the reaction CH3NH* → CH3* + NH* on Mo(111) was studied in r2SCAN+rVV10//rev-vdW-DF2 (remark: not checked against measurements), where its energy of reaction with all species adsorbed separately equals -0.66 eV.

the C–H activation step 1,3-CHD(ad) → c-CH<sub>2</sub>CHCHCHCHCH(ad) + H(ad) on ruthenium (10-15) (chd: 1,3-cyclohexadiene) was studied in r2SCAN+rVV10//rev-vdW-DF2 (remark: not checked against measurements), where its energy of reaction with all species adsorbed separately equals -0.49 eV.